First-principles data

Calculations on KNiSn₃ [No. 107] with r²SCAN+rVV10 yield a volume of 24.5 Å^3/atom.
With r²SCAN, we obtain for Pt₆Tl₄P [No. 187] a volume of 20.5 Å^3/atom.
With r²SCAN+rVV10, we obtain for a RaBaPt(331) slab [No. 216] a surface formation energy of 0.50 J/m2.
With r²SCAN, we obtain for Be₃Sb₂O₆ [No. 217] a magnetization M of 0.00 μB/atom.
Calculations on a layer of silicon 32 nm thick, doped with 4×10²⁰ cm⁻³ phosphorus on a substrate with 4×10¹⁸ cm⁻³ indium and annealed at 1250 °C for 0.001 s with VASP (LDA) yield an anneal-induced dopant drive-in of 4.36 nm, a sheet resistance of 153 Ω/sq, an inverse slope of the doping profile at the junction of 0.861 nm/decade and an electrically active surface concentration of 35.4 10¹⁹ cm⁻³.
With HSE06+D3, we obtain for GaAlSe₂ [No. 160] a volume of 23.7 Å^3/atom.
Calculations on WS₂:Ta (N_Ta = 10^20.54 cm⁻³, T_growth = 1100 °C, anion share = 0.6) with HSE06 defect energies with mass action yield a log₁₀(p/cm⁻³) of 20.54 and a chemical-potential supersaturation of -0.153 eV.
With r²SCAN, we obtain for Li₂PtH₆ [No. 225] a volume of 8.3 Å^3/atom.